Calculations on an I interstitial defect (I(i)) in cubic NiAl [Pm-3m] (kick-out configuration with I on the Al site, in equilibrium with 1 bar HI and 1 bar H2, provided no compound precipitates) with r2SCAN+rVV10 on rescaled r2SCAN geometries (remark: not checked against measurements; the lowest interstitial has a host atom off its site, which may take a high barrier to reach; the small cell strains the interstitial, raising its energy) yield a log10 of the solubility in I atoms per host atom (100 °C) of -137.8, a log10 of the solubility in I atoms per host atom (400 °C) of -78.0 and a log10 of the solubility in I atoms per host atom (800 °C) of -50.2.